Crystal  Symmetry  System  Method  Remark  Result
C14H14Cl2N2OZn  P-1, triclinic  at 1 gigapascals  rVV10  doubtful: the cell isn't fully relaxed  hole effective mass (harmonic mean over directions) 1.838 m₀
C2H6Hg  P21/c, monoclinic  under +1.12% shear between [001] and [010]  rVV10  doubtful  hole effective mass (harmonic mean over directions) 2.052 m₀
Bi2TeO6  Cmce, orthorhombic  -  DFT (r2SCAN)  -  hole effective mass (harmonic mean over directions) 2.634 m₀; median ħω of optical transitions 7.382 eV
ruthenium tetracarbonyl  Ibam, orthorhombic  -  r2SCAN+rVV10  -  hole effective mass (harmonic mean over directions) 2.148 m₀
TaMoTiO6  P-31c, trigonal  -  DFT (r2SCAN)  doubtful  hole effective mass (harmonic mean over directions) 2.178 m₀
AgSbS2  Pnma  -0.5% biaxial strain in the (010) plane  DFT (PBEsol)  -  hole effective mass (harmonic mean over directions) 1.378 m₀; strain energy 0.304 meV atom⁻¹; ⟨σ∥⟩ (tension positive) -0.383 GPa
H4PbNCl3  R3, rhombohedral  -  DFT (LDA)  -  hole effective mass (harmonic mean over directions) 0.423 m₀
PbSiO3  Pm-3m  -  DFT (r2SCAN)  -  hole effective mass (harmonic mean over directions) 0.508 m₀
Sr2PI  R-3m  -  mBJ  doubtful  hole effective mass (harmonic mean over directions) 1.133 m₀
MgGdAsO  P4/nmm, tetragonal  -  v2-sregTM  -  hole effective mass (harmonic mean over directions) 0.498 m₀; highest spin moment of any atom 6.787 Bohr magnetons
YSbCu2Te4  P2/m, monoclinic  -  DFT (PBEsol)  doubtful  hole effective mass (harmonic mean over directions) 0.499 m₀
C5H12Cl2N4OZn  P-1, triclinic  at 6 gigapascals  rVV10  doubtful: two programs disagree under rVV10  hole effective mass (harmonic mean over directions) 4.837 m₀